| crystal | space group | functional | result |
|---|---|---|---|
| Pd2Tl3 | P-3m1 | HSE03 | single-crystal elastic constant C33 131.8 GPa; single-crystal elastic constant C44 21.73 GPa; Voigt-Reuss-Hill Poisson ratio ν_VRH 0.357; longitudinal wave velocity of the polycrystalline aggregate 2.815 km s⁻¹; transverse elastic wave velocity in the polycrystal 1.329 km s⁻¹; θD from elastic constants 158.0 K |
| MgRh2PtB | P4/mmm | DFT (PBEsol) | single-crystal elastic constant C33 428.8 GPa; single-crystal elastic constant C44 61.43 GPa; isotropically averaged Drude plasma energy 4.057 eV; Drude ħω_p (ab-plane component) 4.237 eV; intraband plasma frequency ωp (E ∥ c) 3.671 eV; ρ × λ (directional average) 10.65 10⁻¹⁶ Ω m² |
| ordered Sn0.5Ge1.5C3 | I-4m2 | GFN1-xTB (tight binding) | single-crystal elastic constant C33 337.6 GPa; single-crystal elastic constant C44 139.7 GPa; Voigt-Reuss-Hill Poisson ratio ν_VRH 0.252; calculated Vickers hardness (empirical relation) 17.41 GPa; longitudinal wave velocity of the polycrystalline aggregate 7.588 km s⁻¹; transverse elastic wave velocity in the polycrystal 4.371 km s⁻¹ |
| La3YAl8 | P3m1 | DFT (PBEsol) | single-crystal elastic constant C33 114.8 GPa; single-crystal elastic constant C44 51.06 GPa; Voigt-Reuss-Hill Poisson ratio ν_VRH 0.222; longitudinal wave velocity of the polycrystalline aggregate 5.452 km s⁻¹; transverse elastic wave velocity in the polycrystal 3.259 km s⁻¹; θD from elastic constants 386.7 K |
| RuGe2 | I4/mcm | DFT (PBEsol) | single-crystal elastic constant C33 302.9 GPa; single-crystal elastic constant C44 79.65 GPa; maximum phonon frequency at Γ (simulation cell) 290.0 1/cm; isotropically averaged Drude plasma energy 5.915 eV; Drude ħω_p (ab-plane component) 6.138 eV; intraband plasma frequency ωp (E ∥ c) 5.441 eV |
| CdY2SiO6 | R-3 | DFT (PBEsol) | single-crystal elastic constant C33 219.2 GPa; single-crystal elastic constant C44 37.57 GPa; Voigt-Reuss-Hill Poisson ratio ν_VRH 0.345; longitudinal wave velocity of the polycrystalline aggregate 5.934 km s⁻¹; transverse elastic wave velocity in the polycrystal 2.890 km s⁻¹; θD from elastic constants 427.5 K |
| Rh2PdSi2 | P4/mbm | DFT (PBEsol) | single-crystal elastic constant C33 405.6 GPa; single-crystal elastic constant C44 73.11 GPa; Voigt-Reuss-Hill Poisson ratio ν_VRH 0.350; longitudinal wave velocity of the polycrystalline aggregate 6.058 km s⁻¹; transverse elastic wave velocity in the polycrystal 2.909 km s⁻¹; θD from elastic constants 411.8 K |
| NbMo2C2 | R-3m | DFT (PBEsol) | single-crystal elastic constant C33 491.4 GPa; single-crystal elastic constant C44 96.21 GPa; Voigt-Reuss-Hill Poisson ratio ν_VRH 0.304; longitudinal wave velocity of the polycrystalline aggregate 7.381 km s⁻¹; transverse elastic wave velocity in the polycrystal 3.915 km s⁻¹; θD from elastic constants 572.8 K |
| SrNiCuSi | P-6m2 | DFT (PBEsol) | single-crystal elastic constant C33 114.5 GPa; single-crystal elastic constant C44 17.66 GPa; Voigt-Reuss-Hill Poisson ratio ν_VRH 0.298; longitudinal wave velocity of the polycrystalline aggregate 4.869 km s⁻¹; transverse elastic wave velocity in the polycrystal 2.610 km s⁻¹; θD from elastic constants 328.1 K |
| Pb2Si3 | R-3m | DFT (PBEsol) | single-crystal elastic constant C33 100.1 GPa; single-crystal elastic constant C44 24.65 GPa; Voigt-Reuss-Hill Poisson ratio ν_VRH 0.275; longitudinal wave velocity of the polycrystalline aggregate 3.844 km s⁻¹; transverse elastic wave velocity in the polycrystal 2.143 km s⁻¹; θD from elastic constants 235.6 K |
| CaBi2ZrO6 | R3 | DFT (PBEsol) | single-crystal elastic constant C33 106.7 GPa; single-crystal elastic constant C44 35.82 GPa; Voigt-Reuss-Hill Poisson ratio ν_VRH 0.347; longitudinal wave velocity of the polycrystalline aggregate 4.272 km s⁻¹; transverse elastic wave velocity in the polycrystal 2.065 km s⁻¹; θD from elastic constants 281.6 K |
| ordered Mg0.8Zn0.2Se | I-4m2 | WC | single-crystal elastic constant C33 66.97 GPa; single-crystal elastic constant C44 23.33 GPa; Voigt-Reuss-Hill Poisson ratio ν_VRH 0.356; longitudinal wave velocity of the polycrystalline aggregate 4.584 km s⁻¹; transverse elastic wave velocity in the polycrystal 2.169 km s⁻¹; θD from elastic constants 246.1 K |
| LaFeCoP2 | I-4m2 | DFT (PBEsol) | single-crystal elastic constant C33 157.1 GPa; single-crystal elastic constant C44 84.08 GPa; Voigt-Reuss-Hill Poisson ratio ν_VRH 0.249; longitudinal wave velocity of the polycrystalline aggregate 6.055 km s⁻¹; transverse elastic wave velocity in the polycrystal 3.500 km s⁻¹; θD from elastic constants 465.7 K |
| ordered HfS0.5SeTe0.5 | P3m1 | BEEF-vdW | single-crystal elastic constant C33 13.10 GPa; single-crystal elastic constant C44 3.58 GPa; Voigt-Reuss-Hill Poisson ratio ν_VRH 0.209 |
| La5YAu4Ag2 | I4mm | DFT (PBEsol) | single-crystal elastic constant C33 88.81 GPa; single-crystal elastic constant C44 21.24 GPa; Voigt-Reuss-Hill Poisson ratio ν_VRH 0.375; longitudinal wave velocity of the polycrystalline aggregate 3.154 km s⁻¹; transverse elastic wave velocity in the polycrystal 1.409 km s⁻¹; θD from elastic constants 161.1 K |
| CuGePS | R3m | DFT (PBEsol) | single-crystal elastic constant C33 178.1 GPa; single-crystal elastic constant C44 39.91 GPa; Voigt-Reuss-Hill Poisson ratio ν_VRH 0.299; longitudinal wave velocity of the polycrystalline aggregate 5.647 km s⁻¹; transverse elastic wave velocity in the polycrystal 3.022 km s⁻¹; θD from elastic constants 380.4 K |
| W4Mo3 | R3m | DFT (PBEsol) | single-crystal elastic constant C33 484.8 GPa; single-crystal elastic constant C44 157.4 GPa; Voigt-Reuss-Hill Poisson ratio ν_VRH 0.293; longitudinal wave velocity of the polycrystalline aggregate 5.661 km s⁻¹; transverse elastic wave velocity in the polycrystal 3.060 km s⁻¹; θD from elastic constants 407.5 K |
| HfV2C2 | R-3m | HSE06 hybrid DFT | single-crystal elastic constant C33 475.3 GPa; single-crystal elastic constant C44 85.51 GPa; Voigt-Reuss-Hill Poisson ratio ν_VRH 0.272; longitudinal wave velocity of the polycrystalline aggregate 6.827 km s⁻¹; transverse elastic wave velocity in the polycrystal 3.822 km s⁻¹; θD from elastic constants 562.9 K |
| Sr2IrCoSi2 | P-4m2 | DFT (PBEsol) | single-crystal elastic constant C33 29.79 GPa; single-crystal elastic constant C44 25.09 GPa; Voigt-Reuss-Hill Poisson ratio ν_VRH 0.177; longitudinal wave velocity of the polycrystalline aggregate 3.795 km s⁻¹; transverse elastic wave velocity in the polycrystal 2.377 km s⁻¹; θD from elastic constants 275.3 K |
| Co2VSi3 | P-4m2 | DFT (PBEsol) | single-crystal elastic constant C33 310.4 GPa; single-crystal elastic constant C44 97.32 GPa; Voigt-Reuss-Hill Poisson ratio ν_VRH 0.310; longitudinal wave velocity of the polycrystalline aggregate 7.547 km s⁻¹; transverse elastic wave velocity in the polycrystal 3.958 km s⁻¹; θD from elastic constants 563.5 K |
| Mg2B | P-3m1 | HSE06 hybrid DFT | single-crystal elastic constant C33 120.9 GPa; single-crystal elastic constant C44 24.95 GPa; Voigt-Reuss-Hill Poisson ratio ν_VRH 0.226; longitudinal wave velocity of the polycrystalline aggregate 7.939 km s⁻¹; transverse elastic wave velocity in the polycrystal 4.722 km s⁻¹; θD from elastic constants 620.1 K |
| LuIn2Al | P4/mmm | vdW-DF2 | single-crystal elastic constant C33 65.89 GPa; single-crystal elastic constant C44 18.93 GPa; Voigt-Reuss-Hill Poisson ratio ν_VRH 0.310; longitudinal wave velocity of the polycrystalline aggregate 3.071 km s⁻¹; transverse elastic wave velocity in the polycrystal 1.612 km s⁻¹; θD from elastic constants 184.2 K |
| Ti3VC2N2 | P4mm | DFT (PBEsol) | single-crystal elastic constant C33 608.5 GPa; single-crystal elastic constant C44 183.0 GPa; Voigt-Reuss-Hill Poisson ratio ν_VRH 0.214; longitudinal wave velocity of the polycrystalline aggregate 10.19 km s⁻¹; transverse elastic wave velocity in the polycrystal 6.146 km s⁻¹; θD from elastic constants 961.8 K |
| Rb2NaRhI6 | P-3m1 | DFT (PBEsol) | single-crystal elastic constant C33 12.90 GPa; single-crystal elastic constant C44 1.59 GPa; maximum phonon frequency at Γ (simulation cell) 209.4 1/cm; Voigt-Reuss-Hill Poisson ratio ν_VRH 0.295; longitudinal wave velocity of the polycrystalline aggregate 1.735 km s⁻¹; transverse elastic wave velocity in the polycrystal 0.935 km s⁻¹ |